First-principles data

When Al2TaNbO8 [Cm, monoclinic] is calculated with r²SCAN+rVV10 (remark: doubtful), the orientationally averaged effective hole mass (harmonic average) is 1.353 m_0.

We ran TPSS on a nanosheet of ordered Sn0.75Ge0.25O [I4mm, tetragonal] (2-layer-thick film) (remark: doubtful) and found that its orientationally averaged effective hole mass (harmonic average) is 1.956 m_0.

We ran DFT (PBEsol) on ordered Ge0.25Si0.75O2 [C2, monoclinic] and found that its orientationally averaged effective hole mass (harmonic average) is 2.406 m_0.

We ran optB88-vdW on a nanosheet of hexagonal CdH2O2 (1-layer slab) (remark: doubtful) and found that its orientationally averaged effective hole mass (harmonic average) is 1.403 m_0.

We ran r2SCAN meta-GGA on Cd2MgZnSe4 [Pm, monoclinic] and found that its orientationally averaged effective hole mass (harmonic average) is 0.390 m_0.

We ran PBE+D3(BJ) on Sb4SSeTe4 [Cm, monoclinic] (remark: doubtful: the gap is so narrow that the bands may be inverted) and found that its orientationally averaged effective hole mass (harmonic average) is 0.130 m_0.

When SnGeSi6O16 [Fmmm, orthorhombic] is calculated with r2SCAN meta-GGA, the orientationally averaged effective hole mass (harmonic average) is 1.354 m_0.

When a sheet of InSe [R3m] (1 layer) is calculated with optB88-vdW, the orientationally averaged effective hole mass (harmonic average) is 3.891 m_0.

We ran rVV10 on a nanosheet of V2MoO8 [Cm, monoclinic] (1-layer slab) and found that its orientationally averaged effective hole mass (harmonic average) is 6.596 m_0.

We ran DFT (PBE) on NaLiNb2Br12 [Pc, monoclinic] and found that its orientationally averaged effective hole mass (harmonic average) is 1.935 m_0.

When Tl6TaNbSe8 [P-43m] is calculated with r²SCAN+rVV10, the orientationally averaged effective hole mass (harmonic average) is 0.690 m_0.

When a nanosheet of PbTiCl6 [R3, rhombohedral] (2-layer-thick film) is calculated with PBE+D3(BJ), the orientationally averaged effective hole mass (harmonic average) is 1.802 m_0.